{"formula": "amorphous In-Ga-Zn-O (In:Ga:Zn = 10:1:1)", "case": "O atom (bonded to 3 In; 3.52 Å from the defect) at interstitial H (charge -1; as H on metal; nearest metals In at 1.8 Å, In at 2.6 Å, In at 2.9 Å, In at 3.0 Å and In at 3.1 Å)", "xc": "r2SCAN", "remark": "such values missed their lab check; a learned potential made the glass; the structure isn't a minimum in HSE06; usually not the lowest form at this charge", "quadrupole coupling C_Q of ¹⁷O [MHz]": 4.18, "field-gradient asymmetry η": 0.33}
{"formula": "pristine amorphous InGaZnO4", "case": "etch step Cl2(g) → Cl (on 1 O) + Cl (on 1 Zn) (Cl2 breaking its Cl-Cl bond), A_cell = 1.16 nm²", "xc": "HSE06-D3(BJ)//r2SCAN+rVV10", "remark": "one patch of a glass that a learned potential made; the molecule's bond ends only stretched, and its full parting wasn't followed", "calculated gap of the thin slab with its surface states (with the products adsorbed) [eV]": 3.05}
{"formula": "monoclinic zirconium oxide", "case": "nitrogen–hafnium defect pair (N_O–Hf_Zr), charge -1, on the O site with 4 Zr at 2.15 to 2.27 Å, atom: Hf with 6 O at 2.07 to 2.27 Å and 1 N at 2.18 Å, part of the defect", "xc": "r2SCAN", "Bader charge of Hf (ground state) [e]": 2.62}
{"formula": "aqueous etch step in which H2O cleaves the Ge-Ge bond of GeH2(OH)-GeH3 (cluster model of Ge) with assistance from H3PO4", "case": "reactants plus 3 explicit H2O, etchant conc. 1 M, direct non-adduct route", "xc": "PBE0-D3(BJ)/SMD//B3LYP-D4", "remark": "this method missed its lab check; ωB97M-V's barriers for Ge and SiGe are far above those from measured etch rates", "Gibbs energy barrier at 25 °C (largest rise from the reactants or any minimum reached first) [kJ/mol]": 149.1, "log10 of the Eyring rate per bond in s⁻¹ (25 °C, 1 mol/L of etchant)": -13.3}
{"formula": "adsorbate-free Pt(111) surface", "case": "ordered monolayer of the carboxylic acid C12H24O3 (R-COOH → RCOO* + ½ H2, R = 11-hydroxyundecyl), coverage 3.75 molecules nm⁻², 1 per surface cell", "xc": "optB88-vdW on rev-vdW-DF2 geometries", "remark": "not checked against measurements; noisy by about 0.05 eV", "work function of the uncoated surface [eV]": 6.00}
{"formula": "C adatom on free-standing monolayer 2H-MoSe2", "xc": "dielectric-dependent range-separated hybrid r2SCAN", "remark": "the same atoms are lower as another defect; a charge is only barely stable; such values missed their lab check", "transition level above valence band (+2/+1) [eV]": 0.12, "transition level below conduction band (+2/+1) [eV]": 2.32, "transition level relative to the vacuum level (+2/+1) [eV]": -5.87}
{"formula": "bare (110) surface of GaAs", "case": "band of the rock of CH3 bonded to Si (the highest in wavenumber of 3 such; 3 modes per cell) at the reacting site after the step SiMe3(NMe2) → SiMe3* + NMe2*, 1.4 nm² per periodic cell", "xc": "r2SCAN+rVV10", "remark": "the product may have lower forms", "harmonic wavenumber of the band's lowest mode [cm-1]": 837, "harmonic wavenumber of the band's highest mode [cm-1]": 874, "harmonic wavenumber (as seen by a field normal to the surface) [cm-1]": 841, "harmonic wavenumber (as seen by a field parallel to the surface) [cm-1]": 847}
{"formula": "O vacancy near the interface of ZrO2 on SiO2 on Si(001)", "case": "1.8 Å from the second SiO2/ZrO2 interface, numbered 3, into amorphous ZrO2, 3 Zr bonded", "xc": "HSE06", "remark": "one site in one model; shallow levels aren't counted; a lower structure may be missing", "stable charge with the Fermi level at the VBM of Si [e]": 2, "stable charge with the Fermi level at the CBM of Si [e]": 1}
{"formula": "ligand redistribution AlH2Cl(g) + BH3(g) → AlH3(g) + BH2Cl(g)", "xc": "ωB97X-D3(BJ)", "reaction entropy at 298 K and 1 bar [J/(mol K)]": 0.4, "zero-point contribution to the reaction enthalpy [kJ/mol]": -2.8}
{"formula": "amorphous Ga-Zn oxide (Ga:Zn = 1:5)", "case": "O atom (bonded to 1 Ga and 3 Zn; 3.94 Å from the defect) at interstitial H (charge -1; as a hydroxyl; nearest metals Zn at 2.3 Å, Zn at 2.3 Å, Ga at 2.4 Å, Zn at 2.4 Å and Zn at 2.6 Å)", "xc": "HSE06 on r2SCAN geometries", "remark": "such values missed their lab check; a learned potential made the glass; it may ionize in a larger cell; metals trap two of the electrons, and in HSE06 such forms are almost never as stable as charge +1", "quadrupole coupling C_Q of ¹⁷O [MHz]": -2.81}
{"formula": "Cl/Si0.5Ge0.5(100)-(2×1) at a coverage of 1 Cl per dimer atom", "case": "recoil ejection of SiCl from the surface, SiCl kicked collectively along the outward normal, 2 Si–Si + 1 Si–Ge bonds to the surface, Si depth 2.10 Å below the top atom, cell area 1.22 nm², 0 K", "xc": "r2SCAN", "mean length of its Si-Si bonds to the surface (before the kick) [Å]": 2.35, "length of its Si-Ge bond to the surface (before the kick) [Å]": 2.47, "Si-Cl bond length within the group (before the kick) [Å]": 2.05, "total Bader charge of the group (before the kick) [e]": 0.03}
{"formula": "amorphous In-Ga-Zn-O (In:Ga:Zn = 2:3:1)", "case": "O atom (bonded to 2 Ga and 1 Zn at 1.84 to 2.14 Å), quenched, defect-free, sample ID 4", "xc": "r2SCAN", "remark": "such values missed their lab check; a learned potential made the glass", "quadrupole coupling C_Q of ¹⁷O [MHz]": 3.77, "field-gradient asymmetry η": 0.66}
{"formula": "gaseous Ir(CO)(PF3)", "case": "name: carbonyl(trifluorophosphine)iridium", "xc": "binary-encounter-Bethe (BEB) theory on G0W0 levels//ωB97X-D3(BJ)", "remark": "not checked against measurements", "total electron-impact ionization cross section at 10 eV [Å²]": 0.512, "total electron-impact ionization cross section at 12 eV [Å²]": 1.64, "total electron-impact ionization cross section at 15 eV [Å²]": 3.22, "total electron-impact ionization cross section at 20 eV [Å²]": 5.90, "total electron-impact ionization cross section at 30 eV [Å²]": 10.5, "total electron-impact ionization cross section at 50 eV [Å²]": 14.6}
{"formula": "amorphous In-Ga-Zn-O (In:Ga:Zn = 1:4:1)", "case": "O atom (bonded to 1 In and 2 Ga; 2.60 Å from the defect) at interstitial H (charge -1; as H on metal; nearest metals In at 1.9 Å, Ga at 1.9 Å, Zn at 2.6 Å, Ga at 2.8 Å and Zn at 3.1 Å)", "xc": "r2SCAN", "remark": "such values missed their lab check; a learned potential made the glass; usually not the lowest form at this charge; includes a lasting rearrangement of the glass", "quadrupole coupling C_Q of ¹⁷O [MHz]": 4.80, "field-gradient asymmetry η": 0.20}
{"formula": "Si(100)-2×1 surface saturated with H–Si–Si–NH2 dimers, all oriented the same way within a row", "case": "surface Si atom (bonded to 3 Si, and to C of the adsorbate; 1.7 Å below the adsorbate-free surface's top heavy atom; one of 2 alike) beside reacted hexafluorobutadiene (turned into C4H4F6N2 (with H4N2 from the slab, on Si)), coverage 0.85 × 10¹⁴ cm⁻²", "xc": "HSE06 ΔSCF on r2SCAN+rVV10 geometries", "remark": "its lab check passed, but had no case like this; other products may be lower", "core-level Si 2p3/2 binding energy (from the vacuum level of the adsorbate-free surface, calibrated to one measured line) [eV]": 103.85, "core-level Si 2p3/2 binding-energy shift (relative to the substrate's own line) [eV]": 0.49}
{"formula": "cubic boron monoarsenide", "sg": "F-43m, #216", "case": "silver interstitial defect (Ag_i), under the most favourable growth conditions for the dopant, Δμ_Ag = 0 eV relative to the elemental phase", "xc": "r2SCAN with HSE06 band edges + a hydrogenic model with r2SCAN's band mass", "remark": "a lower state may be missing; not checked against measurements", "formation energy with Fermi level at valence band top (charge 0) [eV]": 7.37}
{"formula": "SiH2I2 adsorbed on Si-terminated IrSi(011) (axes b < a < c) precovered with 4.4 PF3 per nm²", "case": "slab cell with a surface area of 1.57 nm²", "xc": "rev-vdW-DF2", "net Bader charge on the adsorbate [e]": 0.06, "work function change on adsorption [eV]": -0.08, "highest harmonic wavenumber of the adsorbate [cm-1]": 2197}
{"formula": "CH2OH adsorbed on Ir(211) precovered with 1.6 acac per nm²", "case": "1.82 nm² cell, acac: acetylacetonate", "xc": "rev-vdW-DF2", "remark": "this method missed its lab check on clean surfaces; the layer has a lower arrangement that the search missed; the search may have missed a lower arrangement of the layer", "formation energy (against CH4(g), H2O(g) and H2(g)) [eV]": 0.28}
{"formula": "amorphous indium gallium oxide with an atomic In:Ga ratio of 1:2", "case": "In atom (neighbours O at 2.02, 2.07, 2.10, 2.20 and 2.30 Å; nearest metal Ga at 3.01 Å; 2.72 Å from the defect) at an O vacancy (charge +2; the missing O was bonded to 3 In and 1 Ga; nearest metals Ga at 2.3 Å, In at 2.3 Å, In at 2.4 Å, In at 2.7 Å and Ga at 2.9 Å)", "xc": "r2SCAN ΔSCF", "remark": "not checked against measurements; a learned potential made the glass; without the cell's charged background, about 0.2 eV higher per unit of positive charge", "core-level In 3d binding-energy shift (relative to its element's mean in the defect-free film) [eV]": 0.05}
{"formula": "the reaction Ni(Me-amd)2* → Ni(CH3NC(CH3)NCH2)(Me-amd)* + H* on Al/Ni-terminated NiAl(110) precovered with 21.9 Ni per nm²", "case": "1.64 nm² cell, Me-amd: N,N'-dimethylacetamidinate", "xc": "harmonic transition-state theory on optB88-vdW//rev-vdW-DF2", "remark": "the same calculation in rev-vdW-DF2 missed its lab check on clean surfaces' barriers; the program warned about an electronic state; may be too fast, as any rise to the separated fragments isn't counted", "log10 of the reaction probability per collision from the gas (300 °C)": 0.0}
{"formula": "the reactant complex of the gas-phase ligand exchange Ta(CH3)2Br3 + Al(CH3)3 → Ta(CH3)3Br2 + Al(CH3)2Br", "case": "singlet", "xc": "ωB97X-D3(BJ)", "Al-Br distance (bond that the reaction forms) [Å]": 2.74, "Al-Br Mayer bond order (bond that the reaction forms)": 0.26}
{"formula": "Ga vacancy near the interface of SiO2 on polar GaN", "case": "interface 2: N-polar GaN(000-1) against SiO2, site 3.9 Å into GaN with 4 N neighbours", "xc": "HISS", "remark": "one site in one model; the defect moves or rebonds away from this site; the same calculation in HSE06 missed its lab check", "effective correlation energy U (charge 0) [eV]": 1.21}
{"formula": "bare Cu(111) slab", "case": "C atom (bonded to 3 H and C; one of 2 alike) of intact adsorbed iPrOH, coverage 1.14 × 10¹⁴ cm⁻²", "xc": "PBEsol ΔSCF on r2SCAN+rVV10 geometries", "remark": "not checked against measurements; the hole is probably overscreened in this small cell", "core-level C 1s binding-energy shift (relative to C bonded to 3 H and C in gaseous iPrOH, a mean over 2 such atoms, after adding the adsorbate-free surface's work function) [eV]": -0.97}
{"formula": "Nb2O5 with an amorphous structure", "case": "reaction Nb-O + HCl → Nb-Cl + H-O of one molecule with one Nb-O bond, one site chosen for a low-lying TS, d(Nb–O) = 1.79 Å, ∠Nb–O–Nb = 144°, 6 O on the attacked Nb, 2 Nb on the leaving O", "xc": "PBE0-D3(BJ) on r2SCAN+rVV10 geometries", "remark": "a learned potential made the glass; the molecule falls apart with no barrier; the attacked bond doesn't fully break", "calculated gap of the cell at Γ (in the product) [eV]": 4.98}